| crystal | space group | case | theory | result | experiment |
|---|---|---|---|---|---|
| Sn2GeSi | P-4m2 | -1.5% biaxial strain in the (001) plane, other dimensions held | PBEsol | energy relative to the unstrained cell 5.379 meV/atom; mean in-plane stress, positive in tension -2.046 GPa | - |
| ordered Zr0.5Hf0.5N | #123 | - | PBE | energy of formation -1.87 eV/atom | - |
| Ti | Fm-3m | - | PBE | density of states within about 0.2 eV of the Fermi level 1.734 states/eV per atom; mean Fermi velocity 3.354 10⁵ m/s; energy relative to the hcp structure 57.91 meV/atom | - |
| tetragonal AgInS2 | - | - | r²SCAN | calculated band gap 0.81 eV | band gap = 1.9 eV (chalcopyrite) |